{"formula": "loss of one O atom from adsorbed CO2 to the surface, forming CO* and O*, on Al-terminated Al3Ti(110)", "xc": "RPBE//rev-vdW-DF2", "reaction barrier measured from the adsorbed reactant [eV]": 0.11, "E_TS − E(gas-phase reactant) [eV]": 0.11}
{"formula": "gaseous BFBr⁻", "case": "singlet, anion of: bromofluoroboron", "xc": "ωB97X-D3(BJ)", "B–F distance [Å]": 1.315, "B–Br distance [Å]": 2.510, "angle between the B–Br and B–F bonds [deg]": 98}